crystal & space group & case & functional & remark & result \\
\hline
Rb2AsOF5 & I4mm & - & r2SCAN meta-GGA & - & calculated lowest direct bandgap 4.242 eV \\
CaSrSi & F-43m & - & GW (G0W0 from r2SCAN) & - & calculated E_g 1.06 eV \\
Zn3Ti3N & Fd-3m & In-for-Zn substitution (6-fold site), 1 of 12 replaced & MS-PBEl & doubtful: it includes the strain energy of another functional's geometry & energy of substitution 0.53 eV \\
SnZnRhIr & F-43m & - & DFT (PBEsol) & - & V/N 15.0 Å3/atom \\
SnZn2Se4 & P-42m & neutral Zn self-interstitial, 28-atom simulation cell, with respect to the elemental phases & HSE06 hybrid DFT & doubtful: it includes the strain energy of another functional's geometry & defect formation enthalpy ΔH_f 0.42 eV \\
Ni9MgSb2 & P4/mmm & neutral Sb vacancy, 48-atom simulation cell, with respect to the elemental phases & r2SCAN meta-GGA & doubtful & defect formation enthalpy ΔH_f 2.73 eV \\
Sn2Al3PtCa3 & - & (10-10)-oriented film, approximately 12 Å thick, indexed in the ordered unit cell, with Sr on the outermost Ca sites & mBEEF & - & N(E) within ~0.2 eV of E_F 0.456 states/eV per atom \\
NpNa5O6 & C2/m & - & HSE06 hybrid DFT & - & calculated maximum gap around the Fermi energy 3.303 eV; calculated electronic gap between occupied and empty levels 3.303 eV \\
Cu3BaO4 & Cmmm & - & r2SCAN+D3(BJ) & - & highest spin moment of any atom 0.567 μ_B \\
tin monosulfide (SnS) & I4/m & (100) slab, 11.1 Å thick film & DFT (PBEsol) & - & surface energy 0.10 J/m² \\
AuNb2C & R-3m & Cu-for-Au substitution, 1 of 7 replaced & DFT (PBEsol) & - & energy of substitution 0.85 eV \\
Sn4HfS9Se & Cm & - & r2SCAN+D3(BJ)-ATM & - & V/N 23.5 Å3/atom \\
BiAgCa2S4 & P2/m & - & TM & - & calculated E_g 1.30 eV \\
Ga2Co3Fe & P4/mmm & (101) slab, 10.8 Å thick film & r2SCAN meta-GGA & - & average nearest-neighbor distance ⟨d_NN⟩ 2.442 Å; slab thickness d between the centres of the outermost atoms 9.896 Å; minimum distance between any two atoms 2.415 Å \\
NiPdCaP2 & - & (100)-oriented film, thickness ≈ 8 Å, Ba substituted for the outermost Ca & DFT (PBEsol) & - & average nearest-neighbor distance ⟨d_NN⟩ 2.413 Å; vertical height h between the lowest and highest atoms 6.783 Å; nearest-neighbor distance between a substituted site and the rest of the film 3.247 Å \\
La2AsTe & R-3m & - & HSE12 & - & N(E) within ~0.2 eV of E_F 0.341 states/eV per atom; ⟨v_F⟩ 7.034 10⁵ m/s \\